Ru (P63/mmc), solute Al on the (0001) surface, unreconstructed, with the B step (close-packed, with a triangular microfacet), on the vicinal (01-19) surface with terraces 10.5 Å wide on average, between A and B steps in turn, one Al per 8.1 Å of step, with Al as an adatom on the terrace, in an fcc hollow; DFT (PBEsol); height relative to the unrelaxed terrace 1.86 angstrom; minimum Al-Ru distance 2.49 angstrom
Cu (Fm-3m), adsorbed atomic Cl on the (100) surface, unreconstructed, with the step along [011], on the vicinal (9 -1 1) surface with terraces 11.4 Å wide, one Cl per 7.6 Å of step, with Cl in the terrace's middle, bonded to 4 Cu of the terrace; DFT (PBEsol); height relative to the unrelaxed terrace 1.59 angstrom; minimum Cl-Cu distance 2.41 angstrom